DFT results

Compound, Symmetry, System, Theory, Result
Ag₂Al, Cm, "neutral missing Al atom (site 1 of 2), 36-site supercell", r2SCAN+SOC, mean density of states in a window of roughly ±0.4 eV centred on E_F 0.274 states/eV per atom
Sr2PtPd3, R-3m, "neutral H interstitial, 24-atom cell", PBEsol, mean density of states in a window of roughly ±0.4 eV centred on E_F 0.483 states/eV per atom
HfNb₁₁, Cmmm, -, PET-MAD-S 1.6 (machine-learned potential), lowest zone-center optical phonon frequency (negative if imaginary) 76.01 cm^-1
MgZn₅Se₂Te₄, P3m1, "neutral Se self-interstitial, 36-site supercell", mTASK, computed largest energy gap near the Fermi level 1.361 eV; computed energy separation between the highest filled and lowest empty states 1.361 eV
MgPtPdAg, Pmmm, -, SOGGA11, mean density of states in a window of roughly ±0.4 eV centred on E_F 0.420 states/eV per atom
Ca4MgTe5, R-3m, "(11-20) surface, 8.8 Å film", r2SCAN, surface energy 0.61 J m⁻²
1T-ZrTe2, P-3m1, "Sn substituting for Zr, 1 in 9", r2SCAN+rVV10, substitutional energy 3.19 eV
SrGa2S4, I422, -, HSE12, conduction-band effective mass 0.42 mₑ